First-principles data

tetragonal ScTi8N9 (space group #139) | r²SCAN | total magnetic moment per atom: 0.0 Bohr magnetons per atom